Crystal  Case  Functional  Remark  ΔE_des of the gaseous product [eV]
α-cristobalite SiO2(101) with a single-silanol density of 4.9 × 10^14 cm⁻²  etch step (*NH)2(*O)SiF + HF(g) + H2O(g) → (*NH)(*O)SiF2···*NH2 + H2O(g) (HF adding across the Si-N back bond, with H2O as the proton's relay; NH in place of two of the site's O neighbours), in-plane supercell area: 1.63 nm2  HSE06-D3(BJ)//r²SCAN+rVV10  not checked against measurements; a better way to the gas may need less  0.54